Simulation summary

r²SCAN gives Ca5Mg2Ga2 (Cmce) an unsigned quadrupole coupling constant (QCC) of Ga of 31.9 MHz and a highest pure quadrupole resonance frequency of gallium of 16.1 MHz.

r²SCAN gives Sc2ZrNbO (P4/mmm) an unsigned quadrupole coupling constant (QCC) of Zr of 5.43 MHz, a highest pure quadrupole resonance frequency of zirconium of 1.63 MHz, a Vzz(Nb) of -0.83 ×10²¹ V/m², an EFG asymmetry (Nb) of 0.00, an unsigned quadrupole coupling constant (QCC) of Nb of 6.41 MHz and a highest pure quadrupole resonance frequency of niobium of 1.07 MHz.

r²SCAN predicts that MgRuSi (Fmmm) has an unsigned quadrupole coupling constant (QCC) of Ru of 47.5 MHz, a highest pure quadrupole resonance frequency of ruthenium of 14.2 MHz, a Vzz(Si) of 8.10 ×10²¹ V/m² and an EFG asymmetry (Si) of 0.48.

r²SCAN gives SrAu8Zn4 (I4/mmm) an unsigned quadrupole coupling constant (QCC) of Zn of 9.55 MHz and a highest pure quadrupole resonance frequency of zinc of 2.68 MHz.

r²SCAN predicts that Y3MgAu3In2 (Amm2) has an unsigned quadrupole coupling constant (QCC) of In of 149 MHz and a highest pure quadrupole resonance frequency of indium of 24.8 MHz.

r2SCAN+rVV10 predicts that Cs2NbNiS4 (Fddd) has an unsigned quadrupole coupling constant (QCC) of Ni of 67.6 MHz, a highest pure quadrupole resonance frequency of nickel of 33.9 MHz, a Vzz(Nb) of -8.02 ×10²¹ V/m², an EFG asymmetry (Nb) of 0.25, an unsigned quadrupole coupling constant (QCC) of Nb of 62.1 MHz and a highest pure quadrupole resonance frequency of niobium of 10.3 MHz.

r²SCAN predicts that SrZnAs2O7 (P2_1/c) has an unsigned quadrupole coupling constant (QCC) of Zn of 16.7 MHz and a highest pure quadrupole resonance frequency of zinc of 4.62 MHz.

r²SCAN gives Ag4Bi3InS8 (R-3m) an unsigned quadrupole coupling constant (QCC) of In of 14.8 MHz and a highest pure quadrupole resonance frequency of indium of 2.43 MHz.

r2SCAN+rVV10 gives Cs2CrPu2Se6 (C2/m) an unsigned quadrupole coupling constant (QCC) of Cr of 3.53 MHz and a highest pure quadrupole resonance frequency of chromium of 2.01 MHz.

r²SCAN gives NbRuRhGe (I-4m2) an unsigned quadrupole coupling constant (QCC) of Ge of 18.9 MHz and a highest pure quadrupole resonance frequency of germanium of 3.14 MHz.

r²SCAN gives MgCoB4 (Pbam) an unsigned quadrupole coupling constant (QCC) of Co of 81.8 MHz and a highest pure quadrupole resonance frequency of cobalt of 17.4 MHz.

r²SCAN gives Ce2Cu2O2TeSe (P4mm) an unsigned quadrupole coupling constant (QCC) of O of 0.372 MHz, a highest pure quadrupole resonance frequency of oxygen of 0.108 MHz, a Vzz(Te) of 8.80 ×10²¹ V/m², an EFG asymmetry (Te) of 0.06, a Vzz(Se) of -2.69 ×10²¹ V/m² and an EFG asymmetry (Se) of 0.25.